| compound | symmetry | case | theory | result |
|---|---|---|---|---|
| ScNb₅Cu₃ | P4/nmm, No. 129 | spin-orbit: if heavy | r2SCAN | α²F-weighted log-average phonon energy from r2SCAN, including any correction for SOC 13.3 meV; London magnetic penetration depth of the defect-free crystal (r2SCAN plus any SOC correction) 56 nm; intrinsic coherence length ξ0 (r²SCAN, SOC-corrected where applicable) 36 nm; superconducting gap variation across the Fermi surface (r2SCAN, SOC-corrected where applicable) 64 %; λ⟨ω²⟩ (r2SCAN, with any SOC correction) 259 meV² |
| Sc2MoN4 | Fd-3m | temperature: 300 | r2SCAN | max. principal κL (300 K, BTE, r2SCAN) 16.38 W m-1 K-1; lattice contribution to the thermal conductivity at 300 K (directional average, single isotope per element, r2SCAN + BTE) 16.59 W m-1 K-1; 4-phonon to total scattering rate ratio for heat-carrying modes (phonon BTE, r2SCAN, 300 K) 4.4 %; MFP below which phonons contribute 50% of κ_lat at 300 K (r²SCAN, BTE) 100.1 nm; lattice thermal conductivity along the a axis at 300 K from the Boltzmann transport equation with r2SCAN 16.38 W m-1 K-1; lattice thermal cond. κ_latt ∥ b (T = 300 K, r2SCAN, Boltzmann eq.) 16.38 W m-1 K-1 |
| MnFe₃Ga (112̄) | P2₁/m, No. 11 | - | r2SCAN | γ_surf 2.0 J/m^2 |
| Ba3Sn2SbO9 | P-3m1 | - | r2SCAN | smallest principal plasma frequency ħω_p 2.00 eV; median-to-maximum ratio of the plasma frequencies along the three principal axes 1; solar absorptance of a flat surface 68 %; daylight transmittance at a film thickness of 200 nm 39 %; −ε′/ε″ (555 nm) 0.00; reflectivity at 555 nm 4 % |